Calculated properties

O vacancy in amorphous HfO<sub>2</sub> stack with TiN(111) electrodes and 5.2 extra O per nm², N = 8.6×10¹³ cm⁻², a-HfO<sub>2</sub> site coordinated to 3 Hf, 7.3 Å from the electrode's outermost plane at interface 1 by LAK (remark: one site in one model) => number of Bader electrons that the electrode gains from the defect -0.08
reaction SiN(CH3)2* + H* → HN(CH3)2* + Si* on Si-terminated C49-TiSi2(021) (axes a < c < b) by harmonic transition-state theory on optB88-vdW//rev-vdW-DF2 (remark: the same calculation in rev-vdW-DF2 missed its lab check on barriers; the saddle is only one stage's, and another may be higher; DFT didn't follow the whole path) => log10 of the forward rate constant in s⁻¹ (200 °C, per site at unit coverages) -2.0, log10 of the forward rate constant in s⁻¹ (300 °C, per site at unit coverages) 0.6, log10 of the forward rate constant in s⁻¹ (400 °C, per site at unit coverages) 2.4, log10 of the backward rate constant in s⁻¹ (300 °C, per site at unit coverages) 5.4
clean Mo(110), reaction MoCl5 → MoCl5* (between the inhibitors) at a full inhibitor layer of butanethiol (bound by BuSH → C4H9S* + ½ H2; 5.9 per nm²), surface cell area 1.54 nm² by rev-vdW-DF2//r2SCAN+rVV10 (remark: not checked against measurements; its electronic state is in doubt; the inhibitors move aside, over an unknown barrier) => reaction energy (from the separated reactants to the adsorbed products) -1.84 eV
Mn/1H-MoSe<sub>2</sub> monolayer with one upper-face Se monovacancy (one Mn atom, no substrate), adsorbed state reached from the upper face, periodic substrate layer of 80 atoms by r2SCAN+rVV10 => highest filled level relative to the vacuum (on the atom's side) -5.34 eV, lowest empty level relative to the vacuum (on the atom's side) -4.11 eV
the aqueous cleavage of the Si-N bond of Si(OPO(OH)2)(OH)2-NHSiH3 (a cluster model of nitride in phosphoric acid) by water (helped by H3PO4), 3 further explicit waters, etchant at 1 mol/L, associative path by ωB97M-V/C-PCM//B3LYP-D4 (remark: this method missed its lab check; in ωB97M-V/SMD it lies below a neighboring minimum, so is no barrier from that side) => Gibbs energy of the second transition state relative to the separated reactants (H transfer, 25 °C) -2.3 kJ/mol
4H-SiC in P63mc, Ti on Si's site next to a vacancy of C, 4H polytype, charge -1, spin 1/2, on the hexagonal site of C and the quasi-cubic site of Si, about Cs symmetry, nucleus: Si with 4 C at 1.88 to 1.89 Å, 5.18 Å from the atom with the most spin, mean of 2 alike by PBEsol on HSE06 geometries => net spin on the atom (in its Voronoi cell) 0.020 electrons
gas-phase reaction Bi(SiH<sub>3</sub>)⁺ → Bi + SiH<sub>3</sub>⁺ by ωB97M-V//ωB97X-D3(BJ) (remark: not checked against measurements) => dissociation energy at 0 K 2.52 eV
CH<sub>3</sub>CH(CH<sub>3</sub>)CHC(CH<sub>3</sub>)CH<sub>3</sub>* → CH<sub>3</sub>C(CH<sub>3</sub>)CHC(CH<sub>3</sub>)CH<sub>3</sub>* + H* on Ru(10-15) by harmonic transition-state theory on RPBE//rev-vdW-DF2 => log10 of the forward rate constant in s⁻¹ (200 °C) 12.0, log10 of the forward rate constant in s⁻¹ (300 °C) 12.3, log10 of the forward rate constant in s⁻¹ (400 °C) 12.5, log10 of the backward rate constant in s⁻¹ (300 °C, per site at unit coverages) 6.7, log10 of the reaction probability per collision from the gas (300 °C) -3.4
h-BN in P63/mmc, Co on B's site by DFT-HSE06 => distance from the Co atom to its nearest neighbour, N (charge +1) 1.75 Å, displacement of the Co atom from the lattice site (charge +1) 0.99 Å, distance from the Co atom to its nearest neighbour, N (charge 0) 1.77 Å, displacement of the Co atom from the lattice site (charge 0) 1.03 Å, distance from the Co atom to its nearest neighbour, N (charge -1) 1.85 Å, displacement of the Co atom from the lattice site (charge -1) 1.17 Å
F⁻-mediated splitting of Sc(OH)F(H<sub>2</sub>O)-OSc(OH)<sub>2</sub>(H<sub>2</sub>O) (Sc<sub>2</sub>O<sub>3</sub> model cluster) at its Sc–O bond under aqueous conditions, microsolvated by 3 extra waters, 1 mol/L etchant, metal binds the entering ligand first by r2SCAN-D4/SMD//B3LYP-D4 (remark: this method missed its lab check; the metal has fewer neighbors than in many solids, so may react far more easily than its film; the metal may hold too few waters; ωB97M-V's barriers on metals are below measured ones; forms with a further bridge, which can be much lower, were left out) => Gibbs energy barrier at 25 °C (largest rise from the reactants or any minimum reached first) 44.1 kJ/mol, log10 of the Eyring rate per bond in s⁻¹ (25 °C, 1 mol/L of etchant) 5.1
monoclinic zirconia, Ge<sub>Zr</sub> defect, overall spin moment 1 μB when the defect charge is -1, 0 μB when it is -2 by DFT-HSE06 (remark: one charge is never the lowest (negative U); the host also self-traps holes; such values missed their lab check) => emission width at 0 K (hole capture at charge -2) 0.58 eV
P42/nmc tetragonal Hf<sub>0.5</sub>Zr<sub>0.5</sub>O<sub>2</sub>, Ho on 6.25% of cation sites, compensating O vacancies on 1.56% of O sites, stress-free, Hf<sub>15</sub>Zr<sub>15</sub>Ho<sub>2</sub>O<sub>63</sub> SQS supercell, one configuration by DFT-PBEsol (remark: the same calculation in r2SCAN+rVV10 missed its lab check) => mean static permittivity (at fixed strain) 49.3, lowest principal static permittivity (at fixed strain) 22.1, middle principal static permittivity (at fixed strain) 57.1, highest principal static permittivity (at fixed strain) 68.8